gold indium antimonide Au5In2Sb2 in P-3m1, (11-20) slab, thickness t = 8.2 Å / DFT-PBEsol (remark: doubtful: the cells may differ in a second way, such as a distortion that only some of them made, so their differences needn't come from the stated change) / work function: 4.36 eV
intermetallic Mg5AuZn2 in I4/mcm, Hg at the Au position, Hg doping level: 25% / DFT-r2SCAN / electronic density of states near the Fermi level (within about 0.4 eV): 0.307 states/eV per atom